When MnNi5 [P-62m, #189] is calculated with r2SCAN meta-GGA, the width of the hyperbolic region is 0.00 eV.
We ran r2SCAN meta-GGA on 193Ir Mössbauer spectroscopy of VRhIr [Cmcm, #63] and found that its quadrupole splitting (QS) at the Ir site is 1.34 mm/s, its electric field gradient (EFG) Vzz at iridium nuclei is 7.64 ×10²¹ V/m² and its Ir quadrupolar asymmetry parameter ηQ is 0.93.